Calculated properties

1. TaNi6Sn [P4/mmm, #123], (110) in-plane biaxial strain of +2%: hybrid DFT (HSE06) lowest optical phonon frequency at Γ (imaginary shown as negative) 105.6 cm-1
2. Ba2AlTaO6 [Fm-3m], at 10 GPa: PET-OMat-S (machine-learned potential) orientation-averaged phonon thermal conductivity at 300 K 11.52 W/(m·K), Tr(κ_L)/3 at 300 K with zero isotopic mass variance 11.58 W/(m·K)
3. Mg2GeZnO4 [Pmm2, #25], same cell size and shape as Mg2SnZnO4: hybrid DFT (HSE06) calculated direct band gap 3.247 eV
4. barium zinc oxide [Cmcm, #63], (001) in-plane biaxial strain of -0.5%: DFT (LDA) strain energy E_s 0.671 meV per atom, average in-plane stress (tensile positive) -1.285 GPa
5. ordered Mg0.5Cd0.5S [I-42d, #122]: DFT-PBEsol formation energy from the elements -1.02 eV/atom
6. NbRh5 [Cmmm, #65], (001) in-plane biaxial strain of -1.2%: PET-OMAD-S (machine-learned potential) strain energy E_s 5.676 meV per atom, average in-plane stress (tensile positive) -5.515 GPa
7. Co2PdSn4 [R-3m, #166], (0001) in-plane biaxial strain of +1.5%: DFT (r2SCAN) unit cell dimension a 4.142 Å, c 27.01 Å, mass per unit volume 8.677 g/cm^3, average distance from each atom to its closest neighbor 2.623 Å, minimum first-shell coordination distance d_min of Pd 2.657 Å, maximum first-shell bond length around palladium 2.783 Å
8. CsTaOBrCl3 [P1, #1]: r2SCAN+D3(BJ) (remark: without LO-TO splitting) maximum zone-center phonon frequency (no LO-TO splitting) 620 cm-1